1. marcasite-type FeSe2, (100)-oriented surface, 16.5 Å thick layer: DFT-LDA (remark: doubtful: it includes the strain energy of another functional's geometry) surface energy 1.91 J/m²
2. CrB4 (space group Immm), (110)-oriented surface, 4.8 Å thick layer: BLYP (remark: doubtful: it includes the strain energy of another functional's geometry) surface energy 1.73 J/m²
3. wurtzite ZnS (space group P63mc), (10-10)-oriented surface, 10.0 Å thick layer: DFT (PBEsol) (remark: doubtful: it includes the strain energy of another functional's geometry) surface energy 0.47 J/m²
4. CdMnTe2 (space group R3m), (11-20)-oriented surface, 6.9 Å thick layer: DFT (PBE) (remark: not the ground state) surface energy 0.27 J/m²
5. β-tin Si (space group I41/amd), (001) surface, 4.6 Å film: DFT-LDA (remark: doubtful: it includes the strain energy of another functional's geometry) surface energy 1.13 J/m²; vs lab value: Si (Fd-3m): surface energy = 1.23 J/m² ({111} implied)
6. Si3C2Ge (space group C2221), (110)-oriented surface, 9.1 Å thick layer: DFT (PBEsol) surface energy 1.37 J/m²
7. hcp K (space group P63/mmc), (0001) surface, 15.6 Å film: DFT (PBE) surface energy 0.11 J/m²; vs lab value: K (bcc, Im-3m): mean surface energy = 0.149 J/m²
8. ZrSiC2 (space group P63mc), (10-10)-oriented surface, 8.6 Å thick layer: MACE-MPA-0 (machine-learned potential) surface energy 0.66 J/m²
9. BaAgAs (space group P63/mmc), (11-20)-oriented surface, 9.1 Å thick layer: DFT (PBEsol) surface energy 0.80 J/m²
10. AlB2-type VB2, (11-20)-oriented surface, 9.0 Å thick layer: DFT-LDA (remark: doubtful: it includes the strain energy of another functional's geometry) surface energy 3.77 J/m²
11. NbNO (space group I41md), (100) surface, 7.8 Å film: SCAN (remark: doubtful: it includes the strain energy of another functional's geometry) surface energy 0.87 J/m²
12. Si2P2S (space group Cmc21), (010)-oriented surface, 6.3 Å thick layer: SevenNet-0 (machine-learned potential) surface energy 0.18 J/m²
13. TiWC (space group P3m1), (11-20)-oriented surface, 6.0 Å thick layer: DFT-LDA (remark: doubtful: it includes the strain energy of another functional's geometry) surface energy 3.90 J/m²
14. PtPdGe2 (space group Pmn21), (100) surface, 7.4 Å film: PET-MAD-S 1.6 (machine-learned potential) surface energy 1.25 J/m²
15. Ga2AsSb (space group P3m1), (11-20)-oriented surface, 4.2 Å thick layer: DFT (PBE) surface energy 0.34 J/m²
16. Ca2WN2 (space group C2/m), (010) surface, 5.2 Å film: RPBE (remark: doubtful: it includes the strain energy of another functional's geometry) surface energy 0.77 J/m²